First-principles data

1. S adatom on free-standing monolayer 2H-WSe2: DFT-HSE06 (remark: the same atoms are lower as another defect; not checked against measurements) formation energy in the 0 charge state from α-S 1.49 eV
2. C on S's site in free-standing monolayer 2H-MoS2: rev-vdW-DF2 (remark: not checked against measurements) formation energy when neutral (from graphite and α-S) 3.74 eV